DFT results

Q: What does r2SCAN give for the barium uranium sulfide BaU₂S₅ [P2₁/c]?
A: The net spin moment (with spin-orbit coupling) is 3.79 μB per formula unit.

Task: estimate the r2SCAN result for Sc₄CuC₂Bi [P6̄m2].
Answer: net spin moment (with spin-orbit coupling) 0.74 μB per formula unit

Task: estimate the r²SCAN+rVV10 result for the potassium silver uranium sulfide K₂AgU₃S₈ [Cm].
Answer: net spin moment (with spin-orbit coupling) 4.67 μB per formula unit

Q: What does r2SCAN give for Rb2BaAcF8 [I-4m2]?
A: The net spin moment (with spin-orbit coupling) is 0.95 μB per formula unit.

Q: What does r²SCAN+rVV10 give for the barium zinc antimonide Ba₂ZnSb [Amm2]?
A: The net spin moment (with spin-orbit coupling) is 0.66 μB per formula unit.

Q: What does r2SCAN give for Sc12Ni6Pt [Im-3]?
A: The net spin moment (with spin-orbit coupling) is 3.57 μB per formula unit.

Task: estimate the r2SCAN result for the lanthanum nickel telluride La₄NiTe [P2₁/m].
Answer: net spin moment (with spin-orbit coupling) 0.00 μB per formula unit

Task: estimate the r2SCAN result for Cs2Mg3AcF12 [R-3m].
Answer: net spin moment (with spin-orbit coupling) 1.00 μB per formula unit